At the rev-vdW-DF2 level, BeHg$_2$I$_2$Br$_4$ [#21] shows a density of 5.32 g/cm³.